First-principles data

crystal	space group	system	theory	C44 [GPa]	Poisson's ratio from the Hill-averaged bulk and shear moduli	v_L (polycrystal) [km/s]	polycrystalline transverse sound velocity [km/s]	Debye temperature from elastic constants [K]
trigonal Al4GaBP6	P3m1	at the lattice parameters of GaAl4BAs6	PET-OMAD-S (machine-learned potential)	39.82	0.180	6.568	4.101	485.2